Computed values

antifluorite Rb2O [Fm-3m]
functional: SevenNet-0 (machine-learned potential)
remark: without LO-TO splitting
highest zone-center phonon frequency: 130 cm-1